a collision-limit estimate on ωB97M(2)//PBE0-D3(BJ) predicts that the gas-phase reaction AlCl2(NEtMe) → AlCl2 + NEtMe (remark: not checked against measurements) has an upper-limit estimate of log10(k∞ / s⁻¹) at T = 200 °C of -23.6, an upper-limit estimate of log10(k∞ / s⁻¹) at T = 300 °C of -16.1 and an upper-limit estimate of log10(k∞ / s⁻¹) at T = 400 °C of -10.8.

a collision-limit estimate on ωB97M-V//PBE0-D3(BJ) predicts that the gas-phase reaction Te(tBu)Cl → TeCl + tBu (remark: not checked against measurements; spin-orbit coupling is treated only roughly) has an upper-limit estimate of log10(k∞ / s⁻¹) at T = 200 °C of -2.9, an upper-limit estimate of log10(k∞ / s⁻¹) at T = 300 °C of 0.9 and an upper-limit estimate of log10(k∞ / s⁻¹) at T = 400 °C of 3.6.

a collision-limit estimate on CCSD(T)//PBE0-D3(BJ) gives the gas-phase reaction Ti(NCO)4 → Ti(NCO)3 + NCO (remark: not checked against measurements) an upper-limit estimate of log10(k∞ / s⁻¹) at T = 200 °C of -25.5, an upper-limit estimate of log10(k∞ / s⁻¹) at T = 300 °C of -17.6 and an upper-limit estimate of log10(k∞ / s⁻¹) at T = 400 °C of -12.1.

a collision-limit estimate on CCSD(T)//PBE0-D3(BJ) gives the gas-phase reaction GeCl2(OiPr)2 → GeCl(OiPr)2 + Cl (remark: not checked against measurements) an upper-limit estimate of log10(k∞ / s⁻¹) at T = 200 °C of -26.0, an upper-limit estimate of log10(k∞ / s⁻¹) at T = 300 °C of -18.4 and an upper-limit estimate of log10(k∞ / s⁻¹) at T = 400 °C of -13.1.

a collision-limit estimate on ωB97M(2)//PBE0-D3(BJ) gives the gas-phase reaction HfCl3(NC4H8) → HfCl3 + NC4H8 (NC4H8: pyrrolidino) (remark: not checked against measurements) an upper-limit estimate of log10(k∞ / s⁻¹) at T = 200 °C of -26.0, an upper-limit estimate of log10(k∞ / s⁻¹) at T = 300 °C of -18.1 and an upper-limit estimate of log10(k∞ / s⁻¹) at T = 400 °C of -12.6.

a collision-limit estimate on ωB97M(2)//PBE0-D3(BJ) gives the gas-phase reaction ScCp2(iBu) → ScCp2 + iBu (remark: not checked against measurements) an upper-limit estimate of log10(k∞ / s⁻¹) at T = 200 °C of -7.6, an upper-limit estimate of log10(k∞ / s⁻¹) at T = 300 °C of -2.6 and an upper-limit estimate of log10(k∞ / s⁻¹) at T = 400 °C of 1.0.

a collision-limit estimate on CCSD(T)//PBE0-D3(BJ) predicts that the gas-phase reaction Cr(C6H6)(CO)3 → Cr(CO)3 + C6H6 (remark: not checked against measurements; a ground state's spin is unsure; the program warned about an electronic state) has an upper-limit estimate of log10(k∞ / s⁻¹) at T = 200 °C of -18.1, an upper-limit estimate of log10(k∞ / s⁻¹) at T = 300 °C of -11.3 and an upper-limit estimate of log10(k∞ / s⁻¹) at T = 400 °C of -6.4.

a collision-limit estimate on ωB97M(2)//PBE0-D3(BJ) gives the gas-phase reaction AlCl2(hmds) → AlCl2 + hmds (hmds: bis(trimethylsilyl)amido) (remark: not checked against measurements) an upper-limit estimate of log10(k∞ / s⁻¹) at T = 200 °C of -31.9, an upper-limit estimate of log10(k∞ / s⁻¹) at T = 300 °C of -22.7 and an upper-limit estimate of log10(k∞ / s⁻¹) at T = 400 °C of -16.3.

a collision-limit estimate on PBE0-D3(BJ) gives the gas-phase reaction [V(OEt)4]2 → 2 V(OEt)4 (remark: not checked against measurements; a ground state's spin is unsure; at the collision or kT/h limit) an upper-limit estimate of log10(k∞ / s⁻¹) at T = 400 °C of 13.1.

a collision-limit estimate on ωB97M-V//PBE0-D3(BJ) predicts that the gas-phase reaction Hf(nPr)4 → Hf(nPr)3 + nPr (remark: not checked against measurements) has an upper-limit estimate of log10(k∞ / s⁻¹) at T = 200 °C of -15.6, an upper-limit estimate of log10(k∞ / s⁻¹) at T = 300 °C of -9.3 and an upper-limit estimate of log10(k∞ / s⁻¹) at T = 400 °C of -4.9.

a collision-limit estimate on ωB97M-V//PBE0-D3(BJ) predicts that the gas-phase reaction WF5(NHMe) → WF5 + NHMe (remark: not checked against measurements) has an upper-limit estimate of log10(k∞ / s⁻¹) at T = 200 °C of -13.2, an upper-limit estimate of log10(k∞ / s⁻¹) at T = 300 °C of -7.4 and an upper-limit estimate of log10(k∞ / s⁻¹) at T = 400 °C of -3.3.

a collision-limit estimate on PBE0-D3(BJ) gives the gas-phase reaction Pt(CO)2 → Pt(CO) + CO (remark: not checked against measurements) an upper-limit estimate of log10(k∞ / s⁻¹) at T = 200 °C of -6.5, an upper-limit estimate of log10(k∞ / s⁻¹) at T = 300 °C of -2.4 and an upper-limit estimate of log10(k∞ / s⁻¹) at T = 400 °C of 0.5.

a collision-limit estimate on ωB97M(2)//PBE0-D3(BJ) predicts that the gas-phase reaction CrCl4 → CrCl3 + Cl (remark: not checked against measurements) has an upper-limit estimate of log10(k∞ / s⁻¹) at T = 200 °C of -12.9, an upper-limit estimate of log10(k∞ / s⁻¹) at T = 300 °C of -7.7 and an upper-limit estimate of log10(k∞ / s⁻¹) at T = 400 °C of -4.0.

a collision-limit estimate on CCSD(T)//PBE0-D3(BJ) gives the gas-phase reaction Rh(allyl)(cod) → Rh(allyl) + cod (cod: 1,5-cyclooctadiene) (remark: not checked against measurements) an upper-limit estimate of log10(k∞ / s⁻¹) at T = 200 °C of -13.1, an upper-limit estimate of log10(k∞ / s⁻¹) at T = 300 °C of -7.4 and an upper-limit estimate of log10(k∞ / s⁻¹) at T = 400 °C of -3.4.

a collision-limit estimate on PBE0-D3(BJ) predicts that the gas-phase reaction Sn(iBu)4 → Sn(iBu)3 + iBu (remark: not checked against measurements) has an upper-limit estimate of log10(k∞ / s⁻¹) at T = 200 °C of -8.7, an upper-limit estimate of log10(k∞ / s⁻¹) at T = 300 °C of -3.5 and an upper-limit estimate of log10(k∞ / s⁻¹) at T = 400 °C of 0.2.

a collision-limit estimate on CCSD(T)//PBE0-D3(BJ) predicts that the gas-phase reaction AlMe2(NHEt) → AlMe2 + NHEt (remark: not checked against measurements) has an upper-limit estimate of log10(k∞ / s⁻¹) at T = 200 °C of -28.5, an upper-limit estimate of log10(k∞ / s⁻¹) at T = 300 °C of -20.2 and an upper-limit estimate of log10(k∞ / s⁻¹) at T = 400 °C of -14.4.

a collision-limit estimate on r2SCAN-D4//PBE0-D3(BJ) gives the gas-phase reaction Ti(OMe)3(OtBu) → Ti(OMe)3 + OtBu (remark: not checked against measurements) an upper-limit estimate of log10(k∞ / s⁻¹) at T = 200 °C of -23.6, an upper-limit estimate of log10(k∞ / s⁻¹) at T = 300 °C of -15.8 and an upper-limit estimate of log10(k∞ / s⁻¹) at T = 400 °C of -10.2.

a collision-limit estimate on r2SCAN-D4//PBE0-D3(BJ) predicts that the gas-phase reaction AlCl2(NCO) → AlCl2 + NCO (remark: not checked against measurements) has an upper-limit estimate of log10(k∞ / s⁻¹) at T = 200 °C of -34.9, an upper-limit estimate of log10(k∞ / s⁻¹) at T = 300 °C of -25.6 and an upper-limit estimate of log10(k∞ / s⁻¹) at T = 400 °C of -19.0.

a collision-limit estimate on CCSD(T)//PBE0-D3(BJ) gives the gas-phase reaction AlMe2(OiPr) → AlMe(OiPr) + Me (remark: not checked against measurements) an upper-limit estimate of log10(k∞ / s⁻¹) at T = 200 °C of -20.0, an upper-limit estimate of log10(k∞ / s⁻¹) at T = 300 °C of -13.3 and an upper-limit estimate of log10(k∞ / s⁻¹) at T = 400 °C of -8.7.

a collision-limit estimate on r2SCAN-D4//PBE0-D3(BJ) gives the gas-phase reaction IrCp(CO)(PH3) → IrCp(PH3) + CO (remark: not checked against measurements; a species has a lower, rearranged form) an upper-limit estimate of log10(k∞ / s⁻¹) at T = 200 °C of -15.7, an upper-limit estimate of log10(k∞ / s⁻¹) at T = 300 °C of -9.7 and an upper-limit estimate of log10(k∞ / s⁻¹) at T = 400 °C of -5.6.

a collision-limit estimate on PBE0-D3(BJ) gives the gas-phase reaction Ru(Me-amd)3 → Ru(Me-amd)2 + Me-amd (Me-amd: N,N'-dimethylacetamidinato) (remark: not checked against measurements) an upper-limit estimate of log10(k∞ / s⁻¹) at T = 200 °C of -8.8, an upper-limit estimate of log10(k∞ / s⁻¹) at T = 300 °C of -3.6 and an upper-limit estimate of log10(k∞ / s⁻¹) at T = 400 °C of 0.1.

a collision-limit estimate on CCSD(T)//PBE0-D3(BJ) gives the gas-phase reaction Cu(hfac)(thf) → Cu(hfac) + THF (hfac: hexafluoroacetylacetonato, thf: tetrahydrofuran) (remark: not checked against measurements) an upper-limit estimate of log10(k∞ / s⁻¹) at T = 200 °C of 5.2, an upper-limit estimate of log10(k∞ / s⁻¹) at T = 300 °C of 7.5 and an upper-limit estimate of log10(k∞ / s⁻¹) at T = 400 °C of 9.1.

a collision-limit estimate on ωB97M(2)//PBE0-D3(BJ) predicts that the gas-phase reaction SiH3(NEtMe) → SiH3 + NEtMe (remark: not checked against measurements) has an upper-limit estimate of log10(k∞ / s⁻¹) at T = 200 °C of -22.8, an upper-limit estimate of log10(k∞ / s⁻¹) at T = 300 °C of -15.6 and an upper-limit estimate of log10(k∞ / s⁻¹) at T = 400 °C of -10.5.

a collision-limit estimate on ωB97M(2)//PBE0-D3(BJ) predicts that the gas-phase reaction Zn(triaz)2 → Zn(triaz) + triaz (triaz: 1,3-diisopropyltriazenido) (remark: not checked against measurements) has an upper-limit estimate of log10(k∞ / s⁻¹) at T = 200 °C of -19.5, an upper-limit estimate of log10(k∞ / s⁻¹) at T = 300 °C of -12.3 and an upper-limit estimate of log10(k∞ / s⁻¹) at T = 400 °C of -7.2.

a collision-limit estimate on r2SCAN-D4//PBE0-D3(BJ) predicts that the gas-phase reaction ZnCpMe → ZnMe + Cp (remark: not checked against measurements) has an upper-limit estimate of log10(k∞ / s⁻¹) at T = 200 °C of -12.0, an upper-limit estimate of log10(k∞ / s⁻¹) at T = 300 °C of -6.4 and an upper-limit estimate of log10(k∞ / s⁻¹) at T = 400 °C of -2.5.

a collision-limit estimate on r2SCAN-D4//PBE0-D3(BJ) gives the gas-phase reaction SiCl4 → SiCl3 + Cl (remark: not checked against measurements) an upper-limit estimate of log10(k∞ / s⁻¹) at T = 200 °C of -30.9, an upper-limit estimate of log10(k∞ / s⁻¹) at T = 300 °C of -22.4 and an upper-limit estimate of log10(k∞ / s⁻¹) at T = 400 °C of -16.4.

a collision-limit estimate on CCSD(T)//PBE0-D3(BJ) gives the gas-phase reaction WF5(OiPr) → WF5 + OiPr (remark: not checked against measurements) an upper-limit estimate of log10(k∞ / s⁻¹) at T = 200 °C of -24.6, an upper-limit estimate of log10(k∞ / s⁻¹) at T = 300 °C of -16.8 and an upper-limit estimate of log10(k∞ / s⁻¹) at T = 400 °C of -11.3.

a collision-limit estimate on PBE0-D3(BJ) gives the gas-phase reaction W(O)Et4 → W(O)Et3 + Et (remark: not checked against measurements) an upper-limit estimate of log10(k∞ / s⁻¹) at T = 200 °C of 3.1, an upper-limit estimate of log10(k∞ / s⁻¹) at T = 300 °C of 6.3 and an upper-limit estimate of log10(k∞ / s⁻¹) at T = 400 °C of 8.5.

a collision-limit estimate on PBE0-D3(BJ) predicts that the gas-phase reaction P(NiPr2)3 → P(NiPr2)2 + NiPr2 (remark: not checked against measurements) has an upper-limit estimate of log10(k∞ / s⁻¹) at T = 200 °C of -2.8, an upper-limit estimate of log10(k∞ / s⁻¹) at T = 300 °C of 1.5 and an upper-limit estimate of log10(k∞ / s⁻¹) at T = 400 °C of 4.5.

a collision-limit estimate on CCSD(T)//PBE0-D3(BJ) gives the gas-phase reaction Zr(CF3)(NMe2)3 → Zr(CF3)(NMe2)2 + NMe2 (remark: not checked against measurements; a species has a lower, rearranged form) an upper-limit estimate of log10(k∞ / s⁻¹) at T = 200 °C of -22.8, an upper-limit estimate of log10(k∞ / s⁻¹) at T = 300 °C of -15.2 and an upper-limit estimate of log10(k∞ / s⁻¹) at T = 400 °C of -10.0.

a collision-limit estimate on PBE0-D3(BJ) gives the gas-phase reaction AlMe2F → AlMe2 + F (remark: not checked against measurements) an upper-limit estimate of log10(k∞ / s⁻¹) at T = 200 °C of -54.6, an upper-limit estimate of log10(k∞ / s⁻¹) at T = 300 °C of -42.2 and an upper-limit estimate of log10(k∞ / s⁻¹) at T = 400 °C of -33.5.

a collision-limit estimate on ωB97M(2)//PBE0-D3(BJ) predicts that the gas-phase reaction GeH3Br → GeH3 + Br (remark: not checked against measurements) has an upper-limit estimate of log10(k∞ / s⁻¹) at T = 200 °C of -21.4, an upper-limit estimate of log10(k∞ / s⁻¹) at T = 300 °C of -14.8 and an upper-limit estimate of log10(k∞ / s⁻¹) at T = 400 °C of -10.2.